[SevenNet-l3i5 (machine-learned potential)] Br5GaSn (#71) (remark: without LO-TO splitting): highest phonon wavenumber at q = 0 (without LO–TO splitting) = 163 cm-1
[PET-OMat-S (machine-learned potential)] Bi3S2Se2 (#12) (remark: without LO-TO splitting): highest phonon wavenumber at q = 0 (without LO–TO splitting) = 217 cm-1
[PBEsol] B2 CuTi (#221) (remark: without LO-TO splitting): highest phonon wavenumber at q = 0 (without LO–TO splitting) = 206 cm-1
[MACE-MPA-0 (machine-learned potential)] Ba2CoO6Os (#225) (remark: not the ground state; without LO-TO splitting): highest phonon wavenumber at q = 0 (without LO–TO splitting) = 650 cm-1
[SevenNet-l3i5 (machine-learned potential)] As4Cd2GeSn (#121) (remark: without LO-TO splitting): highest phonon wavenumber at q = 0 (without LO–TO splitting) = 224 cm-1
[SevenNet-l3i5 (machine-learned potential)] YFe2NiGa4 (R-3m) (remark: without LO-TO splitting): highest phonon wavenumber at q = 0 (without LO–TO splitting) = 259 cm-1
[PET-OMat-S (machine-learned potential)] CdFeSn5 (#40) (remark: without LO-TO splitting): highest phonon wavenumber at q = 0 (without LO–TO splitting) = 210 cm-1
[PBEsol] H4K2Ni (#139) (remark: without LO-TO splitting): highest phonon wavenumber at q = 0 (without LO–TO splitting) = 1844 cm-1
[PET-MAD-S 1.6 (machine-learned potential)] AuBiIn2Se2 (#119) (remark: without LO-TO splitting): highest phonon wavenumber at q = 0 (without LO–TO splitting) = 197 cm-1
[LDA] NiV (#221) (remark: doubtful; without LO-TO splitting): highest phonon wavenumber at q = 0 (without LO–TO splitting) = 148 cm-1
[rVV10] C10Mn2O10Zn (#2) (remark: without LO-TO splitting): highest phonon wavenumber at q = 0 (without LO–TO splitting) = 2047 cm-1
[MACE-MPA-0 (machine-learned potential)] HfZrTiO6 (I4mm) (remark: without LO-TO splitting): highest phonon wavenumber at q = 0 (without LO–TO splitting) = 670 cm-1
[PET-OMat-S (machine-learned potential)] MgZnGa (P63/mmc) (remark: without LO-TO splitting): highest phonon wavenumber at q = 0 (without LO–TO splitting) = 249 cm-1
[SevenNet-l3i5 (machine-learned potential)] Ge3La4Si (#8) (remark: without LO-TO splitting): highest phonon wavenumber at q = 0 (without LO–TO splitting) = 206 cm-1
[MACE-MPA-0 (machine-learned potential)] BaO12Sc2Te4 (#2) (remark: without LO-TO splitting): highest phonon wavenumber at q = 0 (without LO–TO splitting) = 766 cm-1
[PET-OMat-S (machine-learned potential)] As2BiZn4 (#1) (remark: without LO-TO splitting): highest phonon wavenumber at q = 0 (without LO–TO splitting) = 226 cm-1